Simulation summary

(10-10) surface of GaN, capped with one OH per top-layer Ga and one H per top-layer N, in which 1.0 OH per nm² have been replaced by F, reaction OH(surface) + HF(g) → F(surface) + H2O(g), 0.99 nm² surface cell by r²SCAN+rVV10 (remark: not checked against measurements) => mean reaction energy (from zero up to this coverage) -0.26 eV
outward hopping of S at the Si termination of NbSi₂(10-12), 1.0 S atoms/nm², from the most stable subsurface site within 2.15 Å of the surface to the most stable surface site by BEEF-vdW on rescaled rev-vdW-DF2 geometries (remark: not checked against measurements; a host atom moved far off its site; metastable, as a structure with a displaced host atom lies over 1 eV lower; a lower route may have been missed; the saddle leads to a state with a displaced host atom) => overall barrier (without zero-point energy) 0.19 eV
perovskite SrTiO3 with 1 Bi for Sr and 1 Na for Sr in 8 formula units, lowest arrangement found, stress-free, space group P1 by r²SCAN+rVV10 (remark: not checked against measurements; functionals give different space groups) => effective coordination number of Na 10.2, largest displacement of Na from its ideal site 0.13 Å, mean bond length of Bi 2.441 Å, shortest bond of Bi 2.229 Å, effective coordination number of Bi 6.4, largest displacement of Bi from its ideal site 0.42 Å
α-Al2O3 (R-3c), C on O's site next to F on O's site, charge +1, spin 1, about C1 symmetry, nucleus: F with 2 Al at 1.87 to 1.97 Å, part of the defect, 2.74 Å from the atom with the most spin by HSE06 (remark: the ground state is unsure; in a test radical the isotropic part was over 25% off the all-electron value) => principal ¹⁹F hyperfine value (smallest in size) -3.30 MHz, principal ¹⁹F hyperfine value (middle in size) -3.96 MHz, principal ¹⁹F hyperfine value (largest in size) 12.5 MHz, core-polarization part of the isotropic ¹⁹F hyperfine coupling -1.45 MHz
germanium (Fd-3m, No. 227), ordered alloy with O on 1 of 16 Ge sites, Ge₁₅O, Imm2, net charge 0, tensile axis [111], other σ_ij = 0 by HSE06 on r²SCAN geometries (remark: the cell distorts with no load, and only one orientation of that was followed; on a coarse k-mesh that may miss the band edges) => band gap (from the highest filled to the lowest empty level, so zero if the guest adds carriers, at r2SCAN's highest stress) 0.00 eV
amorphous Ga-Zn oxide (Ga:Zn = 1:1), Zn atom (bonded to 4 O; 3.58 Å from the defect) at an O vacancy (charge 0; the missing O was bonded to 3 Ga; nearest metals Ga at 1.5 Å, Ga at 1.9 Å, Ga at 2.1 Å, Zn at 3.2 Å and Zn at 3.6 Å) by LAK on r²SCAN geometries (remark: such values missed their lab check; a learned potential made the glass; includes a lasting rearrangement of the glass) => quadrupole coupling C_Q of ⁶⁷Zn 22.8 MHz
O vacancy with 2 H atoms added near the interface between amorphous SiO₂ and monolayer MoS₂, 1.8 Å into the a-SiO₂ from interface 1 by r²SCAN+rVV10 (remark: one site in one model; not checked against measurements) => binding energy (positive if bound) relative to 2 separate atoms of interstitial H 5.1 Å into the amorphous SiO2 (Fermi level at mid-gap of monolayer MoS2) 3.69 eV, binding energy (positive if bound) relative to 2 separate atoms of interstitial H 5.1 Å into the amorphous SiO2 (Fermi level at the CBM of monolayer MoS2) 4.86 eV
cleavage of the In–O bond by HCl in water for the In(OH)₂(H₂O)-OIn(OH)₂(H₂O) cluster model of In₂O₃, route starting with metal binding of the new group, in 1 M pre-associated etchant with 3 extra explicit solvent waters by PBE0-D3(BJ)/SMD//B3LYP-D4 (remark: this method missed its lab check; the metal has fewer neighbors than in many solids, so may react far more easily than its film; the metal may hold too few waters; ωB97M-V's barriers on metals are below measured ones; forms with a further bridge, which can be much lower, were left out) => log10 of the Eyring rate per bond in s⁻¹ (25 °C, 1 mol/L of preassociated etchant) 8.2
the gas-phase dissociative ionization e⁻ + LaCl2(NiPr2) → LaCl(NiPr2)⁺ + Cl + 2 e⁻ by B2GP-PLYP-D3(BJ)//ωB97X-D3(BJ) (remark: not checked against measurements) => thermochemical threshold energy at 0 K 10.24 eV
an O vacancy near the interface of amorphous La2O3 on amorphous HfO2, 2.3 Å into the amorphous HfO2 from interface 1, at a site bonded to 3 Hf by r2SCAN (remark: one site in one model; not converged with the cell's size; a lower structure may be missing; the same calculation in HSE06 missed its lab check) => transition level above valence band of amorphous La2O3 (+2/+1) 2.53 eV
β-Si3N4(0001) with 6.0 NH2 and 6.0 NH per nm², band of the antisymmetric Ru-C stretch of C bonded to O and Ru (mixed with the skeletal bend at C bonded to three C and Ru; one mode per cell) at the reacting site after the step Ru(dmbd)(CO)3 → Ru(dmbd)(CO)2* + CO (dmbd = 2,3-dimethylbutadiene), 1.5 nm² cell by r²SCAN+rVV10 (remark: such values missed their lab check in r2SCAN+rVV10; the product may have lower forms; less sure, as it couples to atoms that were held) => harmonic wavenumber 481 cm-1
a-InGaZnO (In:Ga:Zn = 1:3:6), Zn atom (bonded to 4 O; 3.33 Å from the defect) at an O vacancy (charge +2; the missing O was bonded to 2 Ga and 1 Zn; nearest metals Ga at 1.6 Å, Ga at 2.0 Å, Zn at 2.4 Å, Ga at 3.3 Å and Zn at 3.3 Å) by LAK on r²SCAN geometries (remark: such values missed their lab check; a learned potential made the glass; includes a lasting rearrangement of the glass) => quadrupole coupling C_Q of ⁶⁷Zn 39.4 MHz
the fourth transition state in the aqueous cleavage of the Al-As bond of Al(OH)2(H2O)-AsH2 (a cluster model of AlAs) by H3PO4, 3 further explicit waters, etchant at 1 mol/L, a path on which the metal first binds the new group; at this point: Al-As breaks by B3LYP-D4/C-PCM => Al-As distance (bond to the leaving group) 3.406 Å, magnitude of the imaginary frequency 48 cm-1
In₂O₃ (space group Ia-3) with 4.17% of the O atoms replaced by Br (1.9×10²¹ cm⁻³), without spin-orbit coupling, periodic arrangement of neutral dopant atoms, undoped bulk r2SCAN cell dimensions by HSE06 on r²SCAN geometries (remark: not checked against measurements) => shift on doping of the lowest level into which the valence band edge splits -0.244 eV, spectral weight of the lowest level into which the valence band edge splits 8 %, shift on doping of the second-lowest level into which the valence band edge splits -0.040 eV, spectral weight of the second-lowest level into which the valence band edge splits 69 %, shift on doping of the third-lowest level into which the valence band edge splits 0.103 eV, spectral weight of the third-lowest level into which the valence band edge splits 10 %
Ga vacancy (V_Ga) near the heterojunction of pseudomorphic Al₀.₅Ga₀.₅N with GaN(0001), 3.5 Å into the Al₀.₅Ga₀.₅N from interface 2, the N-face (000-1) of GaN against Al₀.₅Ga₀.₅N, site bonded to 4 N by HISS (remark: one site in one model; the same calculation in HSE06 missed its lab check) => transition level above valence band of GaN (0/-1) 1.50 eV, transition level above valence band of GaN (-1/-2) 2.07 eV, transition level above valence band of GaN (-2/-3) 2.49 eV
amorphous indium-zinc oxide (1:5 In:Zn), O atom (bonded to 2 In and 3 Zn; 3.83 Å from the defect) at interstitial H (charge -1; as a hydroxyl; nearest metals Zn at 2.3 Å, Zn at 2.3 Å, Zn at 2.6 Å, In at 2.6 Å and In at 2.6 Å) by LAK on r²SCAN geometries (remark: such values missed their lab check; a learned potential made the glass; metals trap two of the electrons, and in HSE06 such forms are almost never as stable as charge +1) => quadrupole coupling C_Q of ¹⁷O 2.11 MHz
H-terminated Si(111) with 5.2 H per nm² replaced by F, one impact of a neutral 25 eV Ar atom, impinging along the normal, aimed 0.1 Å from the highest Si, with the line 0.10 Å from an H atom 1.5 Å over the top and 0.10 Å from an Si atom in the top level, surface at 0 K, depths below the host's highest atom (above it negative) by r²SCAN molecular dynamics (remark: one trajectory, not a mean) => kinetic energy of the slab (at 35.3 fs) 8.95 eV, kinetic energy of the slab (at 46.9 fs) 12.15 eV, kinetic energy of the slab (at 114.7 fs) 3.79 eV, kinetic energy of the slab (at 195.7 fs) 2.79 eV, kinetic energy of the slab (at 249.7 fs) 2.78 eV, kinetic energy of the slab (at 291.7 fs) 2.52 eV
a-InGaZnO (In:Ga:Zn = 2:3:1), O atom (bonded to 1 In and 2 Ga; 3.70 Å from the defect) at interstitial H (charge +1; as a hydroxyl; nearest metals Ga at 2.4 Å, Ga at 2.6 Å, In at 2.7 Å, Ga at 2.8 Å and Ga at 3.0 Å) by LAK on r²SCAN geometries (remark: such values missed their lab check; a learned potential made the glass) => quadrupole coupling C_Q of ¹⁷O 3.86 MHz
gas-phase oxidative addition TaHCp2 + Si2H6 → TaH(SiH3)2Cp2 by transition-state theory with Eckart tunneling on PBE0-D3(BJ)//ωB97X-D3(BJ) (remark: the same calculation in ωB97M-V missed its lab check on rates; spin-contaminated; needs a change of spin, so may be far slower; may be far slower at low pressure; strong spin-orbit coupling is left out) => log10 of the rate constant in cm³ molecule⁻¹ s⁻¹ (100 °C, singlet path, high-pressure limit) -18.9, log10 of the rate constant in cm³ molecule⁻¹ s⁻¹ (200 °C, singlet path, high-pressure limit) -18.1, log10 of the rate constant in cm³ molecule⁻¹ s⁻¹ (300 °C, singlet path, high-pressure limit) -17.5, log10 of the rate constant in cm³ molecule⁻¹ s⁻¹ (400 °C, singlet path, high-pressure limit) -17.1
monoclinic ZrO2 (P21/c), Sr on Zr's site next to Ta on Zr's site, charge -2, spin 1/2, about C1 symmetry, nucleus: Ta with 7 O at 1.95 to 2.27 Å, part of the defect and with the most spin by HSE06 => net spin on the atom (in its Voronoi cell) 0.638 electrons, net s spin on the atom (in its PAW sphere) 0.077 electrons, net p spin on the atom (in its PAW sphere) 0.001 electrons, net d spin on the atom (in its PAW sphere) 0.631 electrons, net f spin on the atom (in its PAW sphere) 0.001 electrons
α-quartz silica (P3₂21, No. 154), defect pair of a sulfur-on-oxygen substitution and a zirconium-on-silicon substitution, total magnetic moment 0 μB for q = +2 and 1 μB for q = +1, metastable configuration at q = +2 by DD-r²SCAN (remark: it has rearranged away from the named sites) => transition level above valence band (+2/+1) 2.23 eV, transition level below conduction band (+2/+1) 8.35 eV
amorphous Ta₂O₅ with one added Ni atom, charge state q = 0, arithmetic mean over cells by DD-PBE0 on r²SCAN geometries (remark: not checked against measurements; a learned potential made the glass) => barrier to migrate 10 Å from its lowest site 1.23 eV
HZO (Pc, No. 7), defect pair of a fluorine-on-oxygen substitution and an yttrium-on-hafnium substitution, polar orthorhombic phase, Hf and Zr in alternate (001) planes, charge -1, spin 1/2, on the O site with 1 Hf and 2 Zr at a mean 2.11 Å, about C1 symmetry, nucleus: Hf with 7 O at 2.06 to 2.23 Å, 3.39 Å from the atom with the most spin by r²SCAN on HSE06 geometries (remark: this charge is never the stable one) => net spin on the atom (in its Voronoi cell) 0.020 electrons
O-terminated TiN(111) (1 ML of O on the sites of the next N layer, with H on one third of the O atoms), C atom (in C4H8O; bonded to 2 H and 2 C; one of 2 alike) of reacted butanal (turned into C4H9O2 (with OH from the slab, on Ti)), adsorbed at a surface density of 1.08 × 10¹⁴ per cm² by PBEsol ΔSCF on r²SCAN+rVV10 geometries (remark: not checked against measurements; an idealized termination; other products may be lower; the hole is probably overscreened in this small cell) => core-level C 1s binding-energy shift (relative to C bonded to 2 H and 2 C in gaseous butanal, a mean over 2 such atoms, after adding the adsorbate-free surface's work function) -2.45 eV
substitution of Ti by Ta at the coherent interface formed by C54 TiSi₂(001) and the O-terminated (0001) surface of α-quartz SiO₂, interfacial area of 0.59 nm² per solute, 1:1 surface-cell matching, rotated 0.1°, strains of -2.9% and -3.4% applied to SiO₂, a the shortest and c the longest lattice axis by r2SCAN (remark: this method missed its lab check; an idealized interface, with no sites tried inside the SiO2; the host has moments that may be an artifact; the conductor would break within itself first; the fracture surfaces are metastable; the bare oxygen-rich face may have a lower form) => Rice-Wang change in the work of separation per solute atom (negative if embrittling) (solute on the TiSi2 fracture surface) -0.03 eV, change in the work of separation per area (solute on the TiSi2 fracture surface) -0.01 J/m²
bcc Mo Σ5 (210)[001] symmetrical tilt grain boundary with Au impurity, solute on the Mo site 0.3 Å away from the interface plane, boundary area of 0.89 nm² per solute atom by r2SCAN (remark: this method missed its lab check) => segregation energy from a substitutional site in bulk Mo (negative if bound) -0.89 eV
RuAl(110)-supported Ti_5 cluster (bare support), most stable 3D or vertical isomer by PBEsol => shortest Ti-Ti distance within the cluster 2.46 Å, shortest distance to a surface Ru atom 2.28 Å, net Bader charge on the cluster 2.58 e, net Hirshfeld spin moment on the cluster 1.5 μB, adhesion energy against the free cluster frozen in this shape (positive if bound) 15.05 eV
gaseous SiCl, name: chlorosilylidyne radical by binary-encounter-Bethe (BEB) theory on G0W0 levels//ωB97X-D3(BJ) (remark: not checked against measurements) => electron energy at the peak of the ionization cross section 57 eV
isolated system of one neutral lutetium atom and one neutral tantalum atom, different orbitals for different spins, lowest state found by scalar-relativistic r²SCAN (remark: spin-contaminated, so the true ground state's may differ) => net number of unpaired spins (0.4 Å apart) 0.00, net number of unpaired spins (0.45 Å apart) 0.00, net number of unpaired spins (0.6 Å apart) 0.00, net number of unpaired spins (1.4 Å apart) 0.00, net number of unpaired spins (1.5 Å apart) 0.00, net number of unpaired spins (1.6 Å apart) 0.00
C adatom on Al/Co-terminated CoAl(110) with 14.3 Al per nm² preadsorbed, surface cell area 0.91 nm² by rev-vdW-DF2 (remark: the surface itself rearranges) => shortest bond from adsorbate C to surface Al 1.89 Å
zinc-blende SiGe, platinum-on-silicon substitution, ordered alloy, spin-1/2 defect with charge +1, symmetry close to C_3v by r²SCAN on HSE06 geometries (remark: sensitive to the k-mesh) => net spin on all the Ge atoms 0.51 electrons, net spin on all the Pt atoms 0.21 electrons, net spin on all the Si atoms 0.28 electrons
a-InGaZnO (In:Ga:Zn = 1:4:1), Ga atom (bonded to 4 O; 3.93 Å from the defect) at an O vacancy (charge 0; the missing O was bonded to 3 Ga; nearest metals Ga at 1.4 Å, Ga at 1.7 Å, Ga at 2.4 Å, Ga at 3.5 Å and In at 3.6 Å) by HSE06 on r²SCAN geometries (remark: such values missed their lab check; a learned potential made the glass) => quadrupole coupling C_Q of ⁷¹Ga -17.7 MHz